Calculated properties

1. C5H8LiNO4 in #1: r2SCAN+rVV10 average net Bader charge per Li atom 0.91 e, average net Bader charge per C atom 0.76 e, average net Bader charge per O atom -1.32 e, average net Bader charge per N atom -1.18 e, average net Bader charge per H atom 0.22 e
2. Ni<sub>3</sub>PtZn<sub>4</sub> in Pmmm, #47: DFT (r2SCAN) ε<sub>1</sub> at 633 nm -7.0, imaginary part of the relative permittivity at 633 nm 16
3. CaYSi<sub>4</sub> in I-4m2, #119: DFT (r2SCAN) ratio of absorption cross-section to particle volume for a small sphere suspended in water at wavelengths of 400 to 700 nm 17 μm²/μm³, ratio of absorption cross-section to particle volume for a small sphere suspended in water at wavelengths of 700 to 1350 nm 5.0 μm²/μm³
4. CaNiSn in P4/nmm, #129: DFT (r2SCAN) DOS at the Fermi level (SOC included) 0.72 per eV per atom
5. TbCu4Ag in F-43m: DFT (r2SCAN) Im ε<sub>inter</sub> at ħω = 3 eV 9.5, Im ε<sub>inter</sub> at ħω = 5 eV 6.1
6. MgGa<sub>2</sub>S<sub>4</sub> in I-42m, #121: r2SCAN shifted to the HSE06 gap n<sub>o</sub>(589 nm) 2.31, refractive index for 589 nm light polarised parallel to the c-axis 2.29
7. La<sub>2</sub>AgZn<sub>4</sub>Al<sub>3</sub> in P-4m2, #115: DFT (r2SCAN) (remark: metallic, and in good metals electrons carry most of the heat) Pugh's ductility index (B/G) 1.83, P-wave velocity V<sub>P</sub> 4.73 km/s, transverse sound velocity 2.66 km/s, average acoustic velocity 2.96 km/s, Debye temperature (Θ<sub>D</sub>) 323 K, minimum lattice thermal conductivity 0.75 W/(m·K)
8. Y<sub>2</sub>Pt<sub>2</sub>Ga in C2/c, #15: DFT (r2SCAN) Y 4d contribution to N(E<sub>F</sub>) in states per eV per Y atom 0.73, Pt 5d contribution to N(E<sub>F</sub>) in states per eV per Pt atom 0.17, Ga 4s contribution to N(E<sub>F</sub>) in states per eV per Ga atom 0.030, Ga 4p contribution to N(E<sub>F</sub>) in states per eV per Ga atom 0.58